Computed values

Crystal  Space group  System  Theory  Remark  Result
hydroxylated α-cristobalite SiO2(101) (single silanols, 4.9 OH/nm²)  -  surface O atom (bonded to Si, and to Mo of the adsorbate; 0.3 Å below the adsorbate-free surface's top heavy atom) beside the adsorbed product of the step O-Mo(NtBu)2(NMe2)* → O-MoH(NtBu)2* + MeN=CH2 (earlier: Mo(NtBu)2(NMe2)2 binds at O-H and loses NMe2 as HNMe2), adsorbed at an areal density of 0.61/nm²  HSE06 ΔSCF on r2SCAN+rVV10 geometries  its lab check passed, but had no case like this; the product may have lower forms  O 1s core ionization energy (relative to the vacuum level of the surface with no adsorbate, calibrated using one experimental peak) 536.52 eV; XPS chemical shift of O 1s from the substrate component -1.43 eV
gas-phase dissociation tBuNHNH2 → NHtBu + NH2  -  parent molecule: tert-butylhydrazine  B2GP-PLYP-D3(BJ)//ωB97X-D3(BJ)  not checked against measurements  BDE(0 K) 2.60 eV
WF4 adsorbate on the silicon-terminated (112) face of tetragonal-phase WSi2  -  -  optB88-vdW//rev-vdW-DF2  the same calculation in rev-vdW-DF2 missed its lab check; some starts fell apart, so it may be short-lived  binding energy to the surface (negative if bound) -2.58 eV; formation energy relative to W(s), HF(g) and H2(g) -2.68 eV
the reaction Ta((CH3)3CNH)N* → Ta((CH3)3CN)N* + H* on N-terminated ε-TaN(10-11)  -  -  rev-vdW-DF2  this method puts whole depositions too far uphill  ΔE_rxn (species adsorbed separately) -0.80 eV
cleavage of the Si–Si bond in the Si cluster model SiHF2-SiH3 by aqueous OH⁻  -  associative pathway, 3 additional explicit waters, etchant concentration 1 mol/L  DLPNO-CCSD(T)/CBS//B3LYP-D4 plus ωB97M-V/SMD solvation  this method missed its lab check; the change with temperature is unreliable  log10 of the per-bond transition state theory rate in s⁻¹ at 80 °C in 1 M etchant 5.7
scandium trialuminide (Al3Sc)  Pm-3m, No. 221  vacancy-mediated Ir diffusion, replacing aluminum, with an aluminum-site vacancy as its partner  RPBE on r2SCAN geometries  the same calculation in r2SCAN missed its lab check  activation energy for diffusion with a frozen-in vacancy concentration 1.77 eV
O-vacancy defect near the interface of an amorphous Al2O3 film on amorphous InGaZnO4  -  6.6 Å into the amorphous InGaZnO4 from interface 2, total charge +2, reaction: H in the O vacancy + H on a nearby anion → the vacancy + H2  HISS  one path at one site in one model; the reactants have a lower arrangement; not checked against measurements  ETS − EIS 0.48 eV; total-energy change from initial to final state -0.48 eV
interstitial N2 in low-density a-InGaZnO4 (5.53 g/cm³)  -  next to a void, where at charge 0 it settles as molecular N2, both N atoms lacking metal bonds, Fermi level at the bottom of the conduction band, N2 gas as the reference state  HISS  a learned potential made the glass; not checked against measurements; without dispersion; one site in one model  ΔEf (charge 0) 0.73 eV
bare Ir(111)  -  C atom (bonded to H and 2 C, and to Ir of the surface; C-C 1.49 to 1.51 Å, C-surface Ir 2.08 Å; one of 2 alike) of intact adsorbed CoCp2, coverage 0.98 per nm²  RPBE ΔSCF on r2SCAN+rVV10 geometries  not checked against measurements; partly dissociated, with a bond stretched by over 18%  EB(C 1s) + Φ(adsorbate-free surface) − EB(C 1s of C bonded to 4 H in gas-phase CH4) -1.75 eV
amorphous InGaZnO_x (In/Ga/Zn molar ratio 2/1/1)  -  O atom (bonded to 1 In and 2 Ga; 3.81 Å from the defect) at an O vacancy holding two H (charge +2; as one H on metal and a hydroxyl; the missing O was bonded to 2 Ga and 1 Zn; nearest metals Ga at 1.8 Å, Ga at 1.9 Å, Zn at 2.1 Å, Ga at 2.5 Å and Ga at 3.7 Å)  LAK on r2SCAN geometries  such values missed their lab check; a learned potential made the glass  C_Q (e²qQ/h) of ¹⁷O 5.25 MHz
clean (10-10) surface of GaN  -  surface Ga atom (bonded to 3 N, and to O of the adsorbate; level with the adsorbate-free surface's top heavy atom) beside reacted acetic acid (split into C2H3O2 (on Ga) and H (on N)), adsorbed at an areal density of 1.01/nm²  PBEsol ΔSCF on r2SCAN+rVV10 geometries  its lab check passed, but had no case like this; other products may be lower  XPS chemical shift of Ga 2p3/2 from the substrate component 0.28 eV
Si(100)-(2×1):H with one H per dimer atom  -  reaction Si-H* + MoO2Cl2 → Si-Cl* + MoHO2Cl at a full inhibitor layer of butylphosphonic acid (bound by BuPO3H2 + H* → PC4H10O3* + H2; 5.1 per nm²), less one molecule per cell,, cell footprint 1.18 nm²  optB88-vdW//r2SCAN+rVV10  not checked against measurements  reaction energy from the separated reactants to the adsorbed products -0.33 eV; reaction energy including product desorption, relative to the separated reactants 0.91 eV
gas-phase oxidative addition RhCp(CO) + Si2H6 → Rh(SiH3)2Cp(CO)  -  -  PW6B95-D3(BJ)//ωB97X-D3(BJ)  the same calculation in ωB97M-V missed its lab check on transition metals' reaction enthalpies  reaction enthalpy ΔHr (298 K) -251.9 kJ mol⁻¹
Ta_3 supported on single-layer h-BN  -  lowest-energy structure found, unreacted with the surface  r2SCAN+rVV10  this method missed its lab check  energy released per atom when isolated adatoms aggregate into the cluster (positive if exothermic) 3.48 eV; energy cost of splitting off one atom as an isolated adatom 6.24 eV; excess energy per atom relative to the bulk metal 4.02 eV; E_bind per atom, free-atom reference (positive = stable) 4.28 eV
amorphous InGaZnO_x (In/Ga/Zn molar ratio 1/3/6)  -  metal with a share of the trapped electrons at an O vacancy (charge 0)  HSE06 on r2SCAN geometries  such values missed their lab check; a learned potential made the glass; some sites include a lasting rearrangement of the glass  absolute ⁶⁷Zn C_Q (mean of 8 sites where that metal is Zn) 20.0 MHz; minimum absolute nuclear quadrupole coupling constant C_Q of zinc-67 among 8 sites where that atom is zinc 13.5 MHz; highest absolute value of C_Q(⁶⁷Zn) across 8 Zn-occupied sites 29.0 MHz; 1σ scatter of absolute ⁶⁷Zn C_Q values over 8 sites occupied by Zn 5.7 MHz
gas-phase reaction La(NHMe)3 → La(NHMe)2 + NHMe  -  -  ωB97M(2)//PBE0-D3(BJ)  not checked against measurements  bond dissociation energy at 298 K (as an enthalpy) 352.2 kJ mol⁻¹
Mo-doped Σ3 (111)[1-10] symmetric tilt grain boundary of fcc Cu  -  Γ = 1/0.66 atoms/nm²  r2SCAN meta-GGA  only its sign was checked against measurements  free-surface minus interface segregation energy per solute atom (Rice-Wang, negative = embrittling), with the most stable site on either fracture surface 0.03 eV; change in the Griffith work of interfacial separation due to the solute (most stable site on either fracture surface) 0.01 J m⁻²
F-transfer step from adsorbed MoF5 to the Mo(111) surface, MoF5* → MoF4* + F*  -  -  harmonic transition-state theory on r2SCAN+rVV10//rev-vdW-DF2  the same calculation in rev-vdW-DF2 missed its lab check on barriers; it probably has a faster way to split; no saddle, as the path falls straight to the products; a reactant or product has no intact minimum; further bonds break past the saddle  log10 of the reaction probability per incident gas molecule at 300 °C 0.0
HfO2, tetragonal, S.G. P42/nmc, 37.5% of cation sites occupied by Ce  -  cell and ions relaxed to zero stress, single Hf20Ce12O64 SQS cell  r2SCAN meta-GGA  the same calculation in r2SCAN+rVV10 missed its lab check; the polar phase is strongly distorted; the tetragonal cell is distorted, and is tetragonal only on average  energy referenced to the polar Pca21 structure -10.0 meV per formula unit
aluminum (Al)  Fm-3m, No. 225  cleavage fracture on a (111) plane decorated with P_Al substitutional defects, 1 P per 4 primitive in-plane unit cells (planar density 3.63 × 10¹⁴ cm⁻²), electrically neutral cell, fracture plane between layers initially 2.30 Å apart  r2SCAN meta-GGA  not checked against measurements  Griffith work of fracture after relaxation (both fracture surfaces together) 1.364 J m⁻²
gas-phase dissociative electron attachment e⁻ + MgCl(NHMe) → MgCl + NHMe⁻  -  -  B2GP-PLYP-D3(BJ)//ωB97X-D3(BJ)  not checked against measurements  0 K thermochemical threshold energy 2.73 eV
gas-phase reaction RuH2(CO)4 → Ru(CO)4 + H2  -  -  PBE0-D3(BJ)  not checked against measurements  ΔrH(298 K) 105.9 kJ mol⁻¹; reaction entropy at 298 K and 1 bar 125 J/(mol K)
tantalum carbide (TaC)  Fm-3m, No. 225  Ti in solid solution, Δμi ≤ 0 and vacancy E_f ≥ 0 as the only bounds on the rich limits, no limits from other compounds  PBEsol on r2SCAN geometries  the same calculation in r2SCAN missed its lab check  Ta-rich equilibrium activation enthalpy of diffusion via V_Ta, with its most stable site as the zero of energy 8.96 eV; equilibrium activation energy Q for diffusion via Ta vacancies in the C-rich limit, measured from its lowest-energy site 8.53 eV
the reaction NH2NH* → NH2* + NH* on Ru(0001)  -  -  RPBE//rev-vdW-DF2  not checked against measurements  ΔE_rxn (species adsorbed separately) -1.53 eV